{"compound": "substitutional F at the O site in low-density amorphous InGaZnO4 (ρ = 4.75 g/cm³)", "system": "O site, first coordination shell in the undefected structure: 2 Ga (1.83, 1.85 Å) + 1 Zn (1.90 Å)", "method": "r²SCAN", "remark": "a learned potential made the glass; not checked against measurements; one site in one model; in a larger cell the conduction band may take its electrons", "(+/−) CTL below the CBM [eV]": -0.60}